Simulation summary

Calculations on monoclinic Tm2Mo3Si4 (space group #14) with DFT-r2SCAN yield an interband ε2 (0.5 eV) of 68, an interband ε2 (0.75 eV) of 36, an interband ε2 (1 eV) of 31, an interband ε2 (1.25 eV) of 28, an interband ε2 (1.5 eV) of 23 and an interband ε2 (2 eV) of 19.
With DFT-r2SCAN, we obtain for tetragonal LaPtAuIn2 (space group #129) an interband ε2 (3 eV) of 8.7 and an interband ε2 (5 eV) of 6.7.
Calculations on rhombohedral In2Sn (space group #166) with DFT-r2SCAN yield an interband ε2 (3 eV) of 5.5 and an interband ε2 (5 eV) of 1.6.
Calculations on orthorhombic Mg5Rh2Pd (space group #55) with DFT-r2SCAN yield an interband ε2 (3 eV) of 10 and an interband ε2 (5 eV) of 4.1.